Formula  Symmetry  Case  Functional  Remark  Result
BeGaBr3  P21/c  -  DD-r²SCANH with spin-orbit coupling  -  excess of the least direct gap over the band gap by DD-r2SCANH 0.00 eV
Cs1 S5 Se4  P1̄  -  r²SCAN+rVV10  -  density 3.33 g/cm³; energy above competing phases 66 meV/atom; cohesive energy 2.91 eV/atom
B9 Ca1 Li1  C2/m  -  r2SCAN meta-GGA  -  density 2.22 g/cm³; energy above competing phases 18 meV/atom; cohesive energy 5.76 eV/atom
P7 U4 Zr4  R3m  He interstitial  r2SCAN meta-GGA  -  binding energy of one added He atom -1.23 eV; volume that one added He atom takes up 3.3 Å³; change of the cell's net moment with one He atom added 0.25 μB
Ba2 Ge1 O6 Ti1  Pm3̄m  -  r²SCAN+rVV10  -  net magnetic moment 0.00 μB/atom
Ni2 Si1 Ta3  Fd3̄m  -  r2SCAN meta-GGA  -  formation energy -0.43 eV/atom
Cs1 Rb1 Si2  C2/c  -  r²SCAN+rVV10  -  volume 36.2 Å³/atom
Mo1 Te4 W1  P6̄m2  -  G0W0@r²SCAN (with r²SCAN's spin-orbit coupling added)  -  calculated least direct gap by G0W0 with spin-orbit coupling 1.00 eV; calculated excess of the least direct gap over the band gap by G0W0 with spin-orbit coupling 0.12 eV
Ba7 Bi1 Cu4 Ir4 O24  P1  -  r²SCAN+U  -  density 8.00 g/cm³; energy above competing phases 26 meV/atom; states at Fermi level 0.07 per eV per atom
Ba2 K2 Te3  I2₁3  -  r²SCAN+rVV10  without LO-TO splitting  highest zone-center phonon frequency 125 cm-1
C1 Si3 Ti5 (213̄2) surface  P6₃/mcm  -  r2SCAN meta-GGA  -  work function 3.69 eV
Cd2 Sn5 Te8  R3̄m  -  r2SCAN meta-GGA  -  volume 33.6 Å³/atom
O9 Ru3 Y1  Cmc2₁  -  r²SCAN+rVV10  -  bulk modulus 87 GPa
elpasolite Cs₂KAlF₆  Fm3̄m  -  r2SCAN meta-GGA  -  density 4.25 g/cm³; cohesive energy 4.57 eV/atom
Ge7 P6 Zn3  P4̄2m  -  r2SCAN meta-GGA  -  density 4.48 g/cm³; energy above competing phases 20 meV/atom; cohesive energy 3.44 eV/atom
Be3 Cu1 Sc1 Zn1 (112̄1) surface  P6̄m2  -  r2SCAN meta-GGA  -  surface energy 1.96 J/m2